Calculated properties

Compound	Case	Theory	Remark	¹⁷O quadrupole coupling C_Q (eQV_zz/h) [MHz]
amorphous InGaZnO4	O atom (bonded to 2 In and 1 Ga; 1.77 Å from the defect) at an O vacancy holding one H (charge -1; as H on metal; the missing O was bonded to 3 In; nearest metals In at 1.9 Å, In at 2.0 Å, In at 2.2 Å, Zn at 3.0 Å and In at 3.1 Å)	LAK on r2SCAN geometries	such values missed their lab check; a learned potential made the glass; it may ionize in a larger cell; metals trap two of the electrons, and in HSE06 such forms are almost never as stable as charge +1	-3.60